Computed values

When Ca3Cu8Zn (space group R3m, rhombohedral) is calculated with r²SCAN, the field gradient Vzz (Zn) is -0.24 ×10²¹ V/m², the field gradient's asymmetry (Zn) is 0.00, the quadrupole coupling size (Zn) is 0.699 MHz and the highest NQR line (Zn) is 0.210 MHz.